Crystal, Space group, Functional, Remark, Energy relative to the C2/m (form 1) phase [meV/atom]
AuSe, Fm-3m, DFT (LDA), doubtful: it includes the strain energy of another functional's geometry, 74.53